When Sr on Hf's site in HfZrO4 [Pc] (net spin 1 μB at charge +1 and 0 μB at charge 0) is calculated with r2SCAN (remark: the same atoms are lower as another defect; such energies were too low in their lab check), the vertical emission energy if radiative (electron capture at charge +1) is 3.18 eV. When a S-for-O substitution adjacent to an O vacancy (SO–VO) in beta-Ga2O3 [C2/m] (on the O site with 3 Ga neighbours at a mean 1.91 Å and the O site with 3 Ga neighbours at a mean 1.87 Å, net spin 1 μB at charge +1 and 0 μB at charge 0, in a metastable form at charge +1) is calculated with HISS (remark: one charge is never the lowest (negative U); such values missed their lab check), the vertical emission energy if radiative (electron capture at charge +1) is 1.28 eV and the vertical photoionization energy (electron release from charge 0) is 3.97 eV. When an Al-for-Zn substitution adjacent to a Zn vacancy (AlZn–VZn) in InGaZnO4 [P2/m] (with its cations ordered, net spin 1 μB at charge 0 and 0 μB at charge -1) is calculated with HISS (remark: one charge is never the lowest (negative U); such values missed their lab check), the vertical emission energy if radiative (electron capture at charge 0) is 1.02 eV, the vertical photoionization energy (electron release from charge -1) is 3.85 eV, the vertical emission energy if radiative (hole capture at charge -1) is 0.20 eV and the vertical photoionization energy (hole release from charge 0) is 3.03 eV. When a Mo-for-Ti substitution (MoTi) in rutile TiO2 (net spin 1 μB at charge +1 and 2 μB at charge 0) is calculated with r2SCAN (remark: depends on the cell's size; the host also self-traps holes; such energies were too low in their lab check), the vertical emission energy if radiative (hole capture at charge 0) is 1.23 eV.